First-principles data

When the gas-phase protolysis SiH2Cl2 + HI → SiH2ClI + HCl is calculated with transition-state theory with Eckart tunneling on r²SCAN-D4//ωB97X-D3(BJ) (remark: the same calculation in ωB97M-V missed its lab check on rates), the log10 of the rate constant in cm³ molecule⁻¹ s⁻¹ (100 °C, high-pressure limit) is -32.7, the log10 of the rate constant in cm³ molecule⁻¹ s⁻¹ (200 °C, high-pressure limit) is -28.5, the log10 of the rate constant in cm³ molecule⁻¹ s⁻¹ (300 °C, high-pressure limit) is -25.7 and the log10 of the rate constant in cm³ molecule⁻¹ s⁻¹ (400 °C, high-pressure limit) is -23.7.
When the gas-phase reaction Ru(C2H5)Cp(CO) + cyclo[NHSiH2NHSiH2] → RuH(cyclo[NSiH2NHSiH2])(C2H5)Cp(CO) (second reactant: a molecular model of a silazane ring of two Si; surface modeled: silicon nitride) is calculated with transition-state theory with Eckart tunneling on r²SCAN-D4//ωB97X-D3(BJ) (remark: not checked against measurements; a structure keeps a stray imaginary mode), the log10 of the rate constant in cm³ molecule⁻¹ s⁻¹ (100 °C, high-pressure limit) is -23.1, the log10 of the rate constant in cm³ molecule⁻¹ s⁻¹ (200 °C, high-pressure limit) is -21.5, the log10 of the rate constant in cm³ molecule⁻¹ s⁻¹ (300 °C, high-pressure limit) is -20.4 and the log10 of the rate constant in cm³ molecule⁻¹ s⁻¹ (400 °C, high-pressure limit) is -19.6.
We ran transition-state theory with Eckart tunneling on ωB97M-V//ωB97X-D3(BJ) on the gas-phase ligand exchange Nb((CH3)3CN)(N(CH3)2)3 + BH3 → NbH((CH3)3CN)(N(CH3)2)2 + BH2N(CH3)2 (remark: not checked against measurements; in ωB97M-V at 300 °C it's limited by collisions, so only an upper bound; overstated, as the saddle lies below the reactants; a second search found a slower path, over a saddle) and found that its log10 of the rate constant in cm³ molecule⁻¹ s⁻¹ (100 °C, high-pressure limit) is -9.2, its log10 of the rate constant in cm³ molecule⁻¹ s⁻¹ (200 °C, high-pressure limit) is -9.2, its log10 of the rate constant in cm³ molecule⁻¹ s⁻¹ (300 °C, high-pressure limit) is -9.1 and its log10 of the rate constant in cm³ molecule⁻¹ s⁻¹ (400 °C, high-pressure limit) is -9.1.
We ran transition-state theory with Eckart tunneling on r²SCAN-D4//ωB97X-D3(BJ) on the gas-phase reaction HfCpCl3 + SiH3OH → Hf(OSiH3)Cl3 + CpH (second reactant: a molecular model of a lone silanol, in its smallest model; surface modeled: silica) (remark: not checked against measurements) and found that its log10 of the rate constant in cm³ molecule⁻¹ s⁻¹ (100 °C, high-pressure limit) is -21.7, its log10 of the rate constant in cm³ molecule⁻¹ s⁻¹ (200 °C, high-pressure limit) is -20.4, its log10 of the rate constant in cm³ molecule⁻¹ s⁻¹ (300 °C, high-pressure limit) is -19.5 and its log10 of the rate constant in cm³ molecule⁻¹ s⁻¹ (400 °C, high-pressure limit) is -18.8.
When the gas-phase ligand exchange MoF6 + AlH(CH3)2 → MoHF5 + Al(CH3)2F is calculated with transition-state theory with Eckart tunneling on r²SCAN-D4//ωB97X-D3(BJ) (remark: not checked against measurements; overstated, as the saddle lies below the reactants; the pair may be trapped as a complex), the log10 of the rate constant in cm³ molecule⁻¹ s⁻¹ (100 °C, high-pressure limit) is -12.5, the log10 of the rate constant in cm³ molecule⁻¹ s⁻¹ (200 °C, high-pressure limit) is -12.8, the log10 of the rate constant in cm³ molecule⁻¹ s⁻¹ (300 °C, high-pressure limit) is -13.0 and the log10 of the rate constant in cm³ molecule⁻¹ s⁻¹ (400 °C, high-pressure limit) is -13.1.
When the gas-phase protolysis MoOCl4 + H2O2 → MoO(OOH)Cl3 + HCl is calculated with transition-state theory with Eckart tunneling on ωB97M-V//ωB97X-D3(BJ) (remark: this method missed its lab check on rates), the log10 of the rate constant in cm³ molecule⁻¹ s⁻¹ (100 °C, high-pressure limit) is -17.9, the log10 of the rate constant in cm³ molecule⁻¹ s⁻¹ (200 °C, high-pressure limit) is -17.1, the log10 of the rate constant in cm³ molecule⁻¹ s⁻¹ (300 °C, high-pressure limit) is -16.6 and the log10 of the rate constant in cm³ molecule⁻¹ s⁻¹ (400 °C, high-pressure limit) is -16.1.
We ran transition-state theory with Eckart tunneling on ωB97M-V//ωB97X-D3(BJ) on the vapor-phase conversion of RhCl(CO)<sub>2</sub> and Si<sub>2</sub>H<sub>6</sub> into RhH(CO)<sub>2</sub> and SiH<sub>3</sub>SiH<sub>2</sub>Cl by exchange of ligands (remark: not checked against measurements; one step's saddle wasn't found in DFT; overstated, as the saddle lies below the reactants; the pair may be trapped as a complex) and found that its log10 of the rate constant in cm³ molecule⁻¹ s⁻¹ (100 °C, high-pressure limit) is -9.5, its log10 of the rate constant in cm³ molecule⁻¹ s⁻¹ (200 °C, high-pressure limit) is -9.6, its log10 of the rate constant in cm³ molecule⁻¹ s⁻¹ (300 °C, high-pressure limit) is -10.2 and its log10 of the rate constant in cm³ molecule⁻¹ s⁻¹ (400 °C, high-pressure limit) is -10.8.
When the gas-phase addition Mo((CH3)3CN)2(N(CH3)2)2 + NH3 → Mo((CH3)3CNH)((CH3)3CN)(N(CH3)2)2(NH2) is calculated with transition-state theory with Eckart tunneling on PBE0-D3(BJ)//ωB97X-D3(BJ) (remark: not checked against measurements; may be far slower at low pressure), the log10 of the rate constant in cm³ molecule⁻¹ s⁻¹ (100 °C, high-pressure limit) is -28.8, the log10 of the rate constant in cm³ molecule⁻¹ s⁻¹ (200 °C, high-pressure limit) is -25.9, the log10 of the rate constant in cm³ molecule⁻¹ s⁻¹ (300 °C, high-pressure limit) is -24.0 and the log10 of the rate constant in cm³ molecule⁻¹ s⁻¹ (400 °C, high-pressure limit) is -22.5.
When the vapor-phase conversion of Al(CH<sub>3</sub>)<sub>2</sub>Cl and SiH<sub>2</sub>Cl<sub>2</sub> into Al(CH<sub>3</sub>)Cl<sub>2</sub> and SiH<sub>2</sub>ClCH<sub>3</sub> by exchange of ligands is calculated with transition-state theory with Eckart tunneling on CCSD(T)//ωB97X-D3(BJ) (remark: not checked against measurements), the log10 of the rate constant in cm³ molecule⁻¹ s⁻¹ (100 °C, high-pressure limit) is -27.6, the log10 of the rate constant in cm³ molecule⁻¹ s⁻¹ (200 °C, high-pressure limit) is -25.1, the log10 of the rate constant in cm³ molecule⁻¹ s⁻¹ (300 °C, high-pressure limit) is -23.3 and the log10 of the rate constant in cm³ molecule⁻¹ s⁻¹ (400 °C, high-pressure limit) is -22.1.
We ran transition-state theory with Eckart tunneling on PW6B95-D3(BJ)//ωB97X-D3(BJ) on the gas-phase reaction Al(CH3)3 + Si(OH)(CH3)(OSiH3)2 → Al(OSi(CH3)(OSiH3)2)(CH3)2 + CH4 (second reactant: a molecular model of a silanol beside a methyl; surface modeled: a low-k organosilicate) (remark: not checked against measurements; overstated, as the saddle lies below the reactants) and found that its log10 of the rate constant in cm³ molecule⁻¹ s⁻¹ (100 °C, high-pressure limit) is -11.9, its log10 of the rate constant in cm³ molecule⁻¹ s⁻¹ (200 °C, high-pressure limit) is -12.8, its log10 of the rate constant in cm³ molecule⁻¹ s⁻¹ (300 °C, high-pressure limit) is -13.4 and its log10 of the rate constant in cm³ molecule⁻¹ s⁻¹ (400 °C, high-pressure limit) is -13.8.
We ran transition-state theory with Eckart tunneling on r²SCAN-D4//ωB97X-D3(BJ) on the formation of CuH<sub>2</sub>I from CuI and H<sub>2</sub> by gas-phase oxidative addition (remark: the same calculation in ωB97M-V missed its lab check on rates; needs a change of spin, so may be far slower; may be far slower at low pressure; a path in another spin may be far faster) and found that its log10 of the rate constant in cm³ molecule⁻¹ s⁻¹ (100 °C, triplet path, high-pressure limit) is -44.2, its log10 of the rate constant in cm³ molecule⁻¹ s⁻¹ (200 °C, triplet path, high-pressure limit) is -37.0, its log10 of the rate constant in cm³ molecule⁻¹ s⁻¹ (300 °C, triplet path, high-pressure limit) is -32.3 and its log10 of the rate constant in cm³ molecule⁻¹ s⁻¹ (400 °C, triplet path, high-pressure limit) is -28.9.
When the gas-phase oxidative addition Rh(C2H4)Cp + NH3 → RhH(C2H4)(NH2)Cp is calculated with transition-state theory with Eckart tunneling on PBE0-D3(BJ)//ωB97X-D3(BJ) (remark: the same calculation in ωB97M-V missed its lab check on rates; may be far slower at low pressure), the log10 of the rate constant in cm³ molecule⁻¹ s⁻¹ (100 °C, high-pressure limit) is -17.4, the log10 of the rate constant in cm³ molecule⁻¹ s⁻¹ (200 °C, high-pressure limit) is -16.6, the log10 of the rate constant in cm³ molecule⁻¹ s⁻¹ (300 °C, high-pressure limit) is -16.1 and the log10 of the rate constant in cm³ molecule⁻¹ s⁻¹ (400 °C, high-pressure limit) is -15.6.
When the gas-phase oxidative addition Ir(EtCp) + CH3OH → IrH(CH3O)(EtCp) is calculated with transition-state theory with Eckart tunneling on PW6B95-D3(BJ)//ωB97X-D3(BJ) (remark: the same calculation in ωB97M-V missed its lab check on rates; needs a change of spin, so may be far slower; overstated, as the saddle lies below the reactants; may be far slower at low pressure; strong spin-orbit coupling is left out), the log10 of the rate constant in cm³ molecule⁻¹ s⁻¹ (100 °C, singlet path, high-pressure limit) is -9.4, the log10 of the rate constant in cm³ molecule⁻¹ s⁻¹ (200 °C, singlet path, high-pressure limit) is -9.4, the log10 of the rate constant in cm³ molecule⁻¹ s⁻¹ (300 °C, singlet path, high-pressure limit) is -9.7 and the log10 of the rate constant in cm³ molecule⁻¹ s⁻¹ (400 °C, singlet path, high-pressure limit) is -10.4.
When the gas-phase abstraction Ru(cymene)(tmm) + CH3 → Ru(cyclo[C(C(CH3)2)CHCHC(CH3)CHCH])(tmm) + CH4 (cymene: p-cymene, tmm: trimethylenemethane) is calculated with transition-state theory with Eckart tunneling on r²SCAN-D4//ωB97X-D3(BJ) (remark: not checked against measurements), the log10 of the rate constant in cm³ molecule⁻¹ s⁻¹ (100 °C, high-pressure limit) is -15.5, the log10 of the rate constant in cm³ molecule⁻¹ s⁻¹ (200 °C, high-pressure limit) is -15.1, the log10 of the rate constant in cm³ molecule⁻¹ s⁻¹ (300 °C, high-pressure limit) is -14.8 and the log10 of the rate constant in cm³ molecule⁻¹ s⁻¹ (400 °C, high-pressure limit) is -14.5.
We ran transition-state theory with Eckart tunneling on r²SCAN-D4//ωB97X-D3(BJ) on the gas-phase reaction Si(CH3)3(N(CH3)2) + Si(OH)(NH2)3 → Si(CH3)3(OSi(NH2)3) + HN(CH3)2 (second reactant: a molecular model of a silanol on nitride; surface modeled: silicon nitride) (remark: not checked against measurements) and found that its log10 of the rate constant in cm³ molecule⁻¹ s⁻¹ (100 °C, high-pressure limit) is -24.4, its log10 of the rate constant in cm³ molecule⁻¹ s⁻¹ (200 °C, high-pressure limit) is -22.9, its log10 of the rate constant in cm³ molecule⁻¹ s⁻¹ (300 °C, high-pressure limit) is -21.9 and its log10 of the rate constant in cm³ molecule⁻¹ s⁻¹ (400 °C, high-pressure limit) is -21.2.
When the vapor-phase conversion of NbF<sub>5</sub> and AlH<sub>3</sub> into NbHF<sub>4</sub> and AlH<sub>2</sub>F by exchange of ligands is calculated with transition-state theory with Eckart tunneling on r²SCAN-D4//ωB97X-D3(BJ) (remark: not checked against measurements; in ωB97M-V at 300 °C it's limited by collisions, so only an upper bound; overstated, as the saddle lies below the reactants), the log10 of the rate constant in cm³ molecule⁻¹ s⁻¹ (100 °C, high-pressure limit) is -9.4, the log10 of the rate constant in cm³ molecule⁻¹ s⁻¹ (200 °C, high-pressure limit) is -9.3, the log10 of the rate constant in cm³ molecule⁻¹ s⁻¹ (300 °C, high-pressure limit) is -9.3 and the log10 of the rate constant in cm³ molecule⁻¹ s⁻¹ (400 °C, high-pressure limit) is -9.2.
We ran transition-state theory with Eckart tunneling on ωB97M-V//ωB97X-D3(BJ) on the gas-phase oxidative addition MoCp2 + SiH2Cl2 → MoH(SiHCl2)Cp2 (remark: this method missed its lab check on rates; needs a change of spin, so may be far slower; may be far slower at low pressure) and found that its log10 of the rate constant in cm³ molecule⁻¹ s⁻¹ (100 °C, triplet path, high-pressure limit) is -17.4, its log10 of the rate constant in cm³ molecule⁻¹ s⁻¹ (200 °C, triplet path, high-pressure limit) is -17.0, its log10 of the rate constant in cm³ molecule⁻¹ s⁻¹ (300 °C, triplet path, high-pressure limit) is -16.6 and its log10 of the rate constant in cm³ molecule⁻¹ s⁻¹ (400 °C, triplet path, high-pressure limit) is -16.3.
We ran transition-state theory with Eckart tunneling on r²SCAN-D4//ωB97X-D3(BJ) on the gas-phase reaction SiCl(CH3)3 + Si(NH2)(OSiH3)3 → Si(CH3)3(NH2) + SiCl(OSiH3)3 (second reactant: a molecular model of an amino group on oxide; surface modeled: silicon oxynitride) (remark: not checked against measurements) and found that its log10 of the rate constant in cm³ molecule⁻¹ s⁻¹ (100 °C, high-pressure limit) is -29.5, its log10 of the rate constant in cm³ molecule⁻¹ s⁻¹ (200 °C, high-pressure limit) is -27.0, its log10 of the rate constant in cm³ molecule⁻¹ s⁻¹ (300 °C, high-pressure limit) is -25.3 and its log10 of the rate constant in cm³ molecule⁻¹ s⁻¹ (400 °C, high-pressure limit) is -24.2.
When the gas-phase silylation WH2Cp2 + SiH4 → WH(SiH3)Cp2 + H2 is calculated with transition-state theory with Eckart tunneling on r²SCAN-D4//ωB97X-D3(BJ) (remark: not checked against measurements), the log10 of the rate constant in cm³ molecule⁻¹ s⁻¹ (100 °C, high-pressure limit) is -40.5, the log10 of the rate constant in cm³ molecule⁻¹ s⁻¹ (200 °C, high-pressure limit) is -34.9, the log10 of the rate constant in cm³ molecule⁻¹ s⁻¹ (300 °C, high-pressure limit) is -31.2 and the log10 of the rate constant in cm³ molecule⁻¹ s⁻¹ (400 °C, high-pressure limit) is -28.6.
When the gas-phase insertion SiH3N(CH3)2 + SiCl2 → CH3N(CH3)SiH2SiHCl2 is calculated with transition-state theory with Eckart tunneling on r²SCAN-D4//ωB97X-D3(BJ) (remark: the same calculation in ωB97M-V missed its lab check on rates; may be far slower at low pressure), the log10 of the rate constant in cm³ molecule⁻¹ s⁻¹ (100 °C, high-pressure limit) is -16.3, the log10 of the rate constant in cm³ molecule⁻¹ s⁻¹ (200 °C, high-pressure limit) is -16.1, the log10 of the rate constant in cm³ molecule⁻¹ s⁻¹ (300 °C, high-pressure limit) is -15.9 and the log10 of the rate constant in cm³ molecule⁻¹ s⁻¹ (400 °C, high-pressure limit) is -15.8.
We ran transition-state theory with Eckart tunneling on PBE0-D3(BJ)//ωB97X-D3(BJ) on the gas-phase reaction Al(CH3)3 + Si(OOH)(OSiH3)3 → Al(OOSi(OSiH3)3)(CH3)2 + CH4 (second reactant: a molecular model of a hydroperoxide; surface modeled: silica) (remark: not checked against measurements; another of the model's groups binds in the highest saddle, which may lie too low; overstated, as the saddle lies below the reactants) and found that its log10 of the rate constant in cm³ molecule⁻¹ s⁻¹ (100 °C, high-pressure limit) is -10.6, its log10 of the rate constant in cm³ molecule⁻¹ s⁻¹ (200 °C, high-pressure limit) is -11.8, its log10 of the rate constant in cm³ molecule⁻¹ s⁻¹ (300 °C, high-pressure limit) is -12.6 and its log10 of the rate constant in cm³ molecule⁻¹ s⁻¹ (400 °C, high-pressure limit) is -13.1.
We ran transition-state theory with Eckart tunneling on CCSD(T)//ωB97X-D3(BJ) on the gas-phase protolysis MoO2Br2 + HN(CH3)2 → MoO2(N(CH3)2)Br + HBr (remark: the same calculation in ωB97M-V missed its lab check on rates; its basis overbinds saddles with such heavy atoms, so the barrier is probably too low) and found that its log10 of the rate constant in cm³ molecule⁻¹ s⁻¹ (100 °C, high-pressure limit) is -19.6, its log10 of the rate constant in cm³ molecule⁻¹ s⁻¹ (200 °C, high-pressure limit) is -18.6, its log10 of the rate constant in cm³ molecule⁻¹ s⁻¹ (300 °C, high-pressure limit) is -17.8 and its log10 of the rate constant in cm³ molecule⁻¹ s⁻¹ (400 °C, high-pressure limit) is -17.3.
When the gas-phase reaction Mo(cyclo[CH2CHCHCHCHCHCH])(CO)2 + cyclo[NHSiH2NHSiH2] → MoH(cyclo[CH2CHCHCHCHCHCH])(cyclo[NSiH2NHSiH2])(CO)2 (second reactant: a molecular model of a silazane ring of two Si; surface modeled: silicon nitride) is calculated with transition-state theory with Eckart tunneling on ωB97M-V//ωB97X-D3(BJ) (remark: not checked against measurements; a structure keeps a stray imaginary mode), the log10 of the rate constant in cm³ molecule⁻¹ s⁻¹ (100 °C, high-pressure limit) is -16.5, the log10 of the rate constant in cm³ molecule⁻¹ s⁻¹ (200 °C, high-pressure limit) is -16.3, the log10 of the rate constant in cm³ molecule⁻¹ s⁻¹ (300 °C, high-pressure limit) is -16.1 and the log10 of the rate constant in cm³ molecule⁻¹ s⁻¹ (400 °C, high-pressure limit) is -15.9.
When the gas-phase reaction Hf(CH3)2Cp2 + cyclo[OSiH2OSiH2OSiH2] → Hf(OSiH2OSiH2OSiH2CH3)(CH3)Cp2 (second reactant: a molecular model of a siloxane ring of three Si; surface modeled: silica) is calculated with transition-state theory with Eckart tunneling on PW6B95-D3(BJ)//ωB97X-D3(BJ) (remark: not checked against measurements), the log10 of the rate constant in cm³ molecule⁻¹ s⁻¹ (100 °C, high-pressure limit) is -25.8, the log10 of the rate constant in cm³ molecule⁻¹ s⁻¹ (200 °C, high-pressure limit) is -24.0, the log10 of the rate constant in cm³ molecule⁻¹ s⁻¹ (300 °C, high-pressure limit) is -22.8 and the log10 of the rate constant in cm³ molecule⁻¹ s⁻¹ (400 °C, high-pressure limit) is -21.9.
We ran transition-state theory with Eckart tunneling on ωB97M-V//ωB97X-D3(BJ) on the gas-phase ligand exchange WOCl4 + SiH2I2 → WOCl3I + SiH2ClI (remark: not checked against measurements) and found that its log10 of the rate constant in cm³ molecule⁻¹ s⁻¹ (100 °C, high-pressure limit) is -26.6, its log10 of the rate constant in cm³ molecule⁻¹ s⁻¹ (200 °C, high-pressure limit) is -24.2, its log10 of the rate constant in cm³ molecule⁻¹ s⁻¹ (300 °C, high-pressure limit) is -22.7 and its log10 of the rate constant in cm³ molecule⁻¹ s⁻¹ (400 °C, high-pressure limit) is -21.5.
We ran transition-state theory with Eckart tunneling on PW6B95-D3(BJ)//ωB97X-D3(BJ) on the gas-phase silylation AlH(CH3)2 + Si2H6 → Al(SiH3)(CH3)2 + SiH4 (remark: not checked against measurements) and found that its log10 of the rate constant in cm³ molecule⁻¹ s⁻¹ (100 °C, high-pressure limit) is -22.2, its log10 of the rate constant in cm³ molecule⁻¹ s⁻¹ (200 °C, high-pressure limit) is -20.6, its log10 of the rate constant in cm³ molecule⁻¹ s⁻¹ (300 °C, high-pressure limit) is -19.5 and its log10 of the rate constant in cm³ molecule⁻¹ s⁻¹ (400 °C, high-pressure limit) is -18.7.
When the reaction of MoO<sub>2</sub>F<sub>2</sub> with SiHCl<sub>3</sub> to form MoO<sub>2</sub>(SiCl<sub>3</sub>)F and HF in the gas phase is calculated with transition-state theory with Eckart tunneling on PW6B95-D3(BJ)//ωB97X-D3(BJ) (remark: not checked against measurements), the log10 of the rate constant in cm³ molecule⁻¹ s⁻¹ (100 °C, high-pressure limit) is -39.4, the log10 of the rate constant in cm³ molecule⁻¹ s⁻¹ (200 °C, high-pressure limit) is -34.2, the log10 of the rate constant in cm³ molecule⁻¹ s⁻¹ (300 °C, high-pressure limit) is -30.8 and the log10 of the rate constant in cm³ molecule⁻¹ s⁻¹ (400 °C, high-pressure limit) is -28.3.
We ran transition-state theory with Eckart tunneling on PBE0-D3(BJ)//ωB97X-D3(BJ) on the homogeneous gas-phase protolytic reaction between Al(C<sub>2</sub>H<sub>5</sub>)<sub>3</sub> and CH<sub>3</sub>OH producing Al(C<sub>2</sub>H<sub>5</sub>)<sub>2</sub>(CH<sub>3</sub>O) and C<sub>2</sub>H<sub>6</sub> (remark: the same calculation in ωB97M-V missed its lab check on rates; overstated, as the saddle lies below the reactants) and found that its log10 of the rate constant in cm³ molecule⁻¹ s⁻¹ (100 °C, high-pressure limit) is -10.9, its log10 of the rate constant in cm³ molecule⁻¹ s⁻¹ (200 °C, high-pressure limit) is -11.6, its log10 of the rate constant in cm³ molecule⁻¹ s⁻¹ (300 °C, high-pressure limit) is -12.1 and its log10 of the rate constant in cm³ molecule⁻¹ s⁻¹ (400 °C, high-pressure limit) is -12.4.
We ran transition-state theory with Eckart tunneling on CCSD(T)//ωB97X-D3(BJ) on the vapor-phase conversion of TiCl<sub>4</sub> and SiH<sub>2</sub>Cl<sub>2</sub> into TiHCl<sub>3</sub> and SiHCl<sub>3</sub> by exchange of ligands (remark: not checked against measurements; part of the path wasn't followed, so the barrier may be higher; its basis overbinds saddles with such heavy atoms, so the barrier is probably too low) and found that its log10 of the rate constant in cm³ molecule⁻¹ s⁻¹ (100 °C, high-pressure limit) is -30.7, its log10 of the rate constant in cm³ molecule⁻¹ s⁻¹ (200 °C, high-pressure limit) is -27.3, its log10 of the rate constant in cm³ molecule⁻¹ s⁻¹ (300 °C, high-pressure limit) is -25.1 and its log10 of the rate constant in cm³ molecule⁻¹ s⁻¹ (400 °C, high-pressure limit) is -23.5.
When the formation of Al(CH<sub>2</sub>)(CH<sub>3</sub>)Cl and H<sub>2</sub> from Al(CH<sub>3</sub>)<sub>2</sub>Cl and a free H atom via gas-phase abstraction is calculated with transition-state theory with Eckart tunneling on PW6B95-D3(BJ)//ωB97X-D3(BJ), the log10 of the rate constant in cm³ molecule⁻¹ s⁻¹ (100 °C, high-pressure limit) is -13.7, the log10 of the rate constant in cm³ molecule⁻¹ s⁻¹ (200 °C, high-pressure limit) is -13.1, the log10 of the rate constant in cm³ molecule⁻¹ s⁻¹ (300 °C, high-pressure limit) is -12.6 and the log10 of the rate constant in cm³ molecule⁻¹ s⁻¹ (400 °C, high-pressure limit) is -12.3.
When the homogeneous gas-phase protolytic reaction between GaF<sub>3</sub> and HCl producing GaClF<sub>2</sub> and HF is calculated with transition-state theory with Eckart tunneling on CCSD(T)//ωB97X-D3(BJ) (remark: the same calculation in ωB97M-V missed its lab check on rates; overstated, as the saddle lies below the reactants; its basis overbinds saddles with such heavy atoms, so the barrier is probably too low), the log10 of the rate constant in cm³ molecule⁻¹ s⁻¹ (100 °C, high-pressure limit) is -9.6, the log10 of the rate constant in cm³ molecule⁻¹ s⁻¹ (200 °C, high-pressure limit) is -10.0, the log10 of the rate constant in cm³ molecule⁻¹ s⁻¹ (300 °C, high-pressure limit) is -10.4 and the log10 of the rate constant in cm³ molecule⁻¹ s⁻¹ (400 °C, high-pressure limit) is -10.7.
When the gas-phase insertion Si(CH3)3(N(CH3)2) + SiH2 → CH3N(CH3)Si(CH3)2SiH2CH3 is calculated with transition-state theory with Eckart tunneling on PW6B95-D3(BJ)//ωB97X-D3(BJ) (remark: the same calculation in ωB97M-V missed its lab check on rates; may be far slower at low pressure), the log10 of the rate constant in cm³ molecule⁻¹ s⁻¹ (100 °C, high-pressure limit) is -17.2, the log10 of the rate constant in cm³ molecule⁻¹ s⁻¹ (200 °C, high-pressure limit) is -16.7, the log10 of the rate constant in cm³ molecule⁻¹ s⁻¹ (300 °C, high-pressure limit) is -16.4 and the log10 of the rate constant in cm³ molecule⁻¹ s⁻¹ (400 °C, high-pressure limit) is -16.2.